Computed values

With scalar-relativistic ωB97M-V, we obtain for the O–Pt pair (neutral atoms, isolated) (lowest-energy electronic solution found, vs. two non-interacting atoms) (remark: not checked against measurements) an interatomic potential at 0.5 Å of 937.8 eV, an interatomic potential at 0.6 Å of 507.7 eV and an interatomic potential at 0.7 Å of 280.5 eV.